amorphous 2:3:1 indium-gallium-zinc oxide, In atom (bonded to 6 O; 3.03 Å from the defect) at interstitial H (charge -1; as H on metal; nearest metals In at 1.8 Å, In at 2.1 Å, Ga at 2.9 Å, In at 3.0 Å and Ga at 3.4 Å) by LAK on r²SCAN geometries (remark: such values missed their lab check, which had only other elements; a learned potential made the glass; usually not the lowest form at this charge) -> QCC C_Q for In-115 -148 MHz
single Mo adatom on Ag(1 ML, pseudomorphic)/Ru(0001) by transition-state theory on r²SCAN+rVV10 (remark: not checked against measurements; the added element's arrangement is assumed; only a scale, as the barrier is under 3 kT) -> rate constant k_hop(25 °C) per path, easiest direction 5.2e+11 s⁻¹, rate constant k_hop(100 °C) per path, easiest direction 6.1e+11 s⁻¹, rate constant k_hop(250 °C) per path, easiest direction 7.3e+11 s⁻¹, rate constant k_hop(400 °C) per path, easiest direction 8.1e+11 s⁻¹
elementary step IrCl₃* + Zn* → IrCl₂* + ZnCl* on Ir(111) by optB88-vdW//rev-vdW-DF2 (remark: the same calculation in rev-vdW-DF2 missed its lab check; the saddle is only one stage's, and another may be higher; DFT didn't follow the whole path) -> activation barrier from reactants adsorbed at infinite separation 0.05 eV
fully strained (unrelaxed in-plane) epitaxial Re layer on Ta(100) by r²SCAN+rVV10 -> in-plane misfit strain with respect to bcc (100) of the same atomic volume (positive in tension) 7.0 %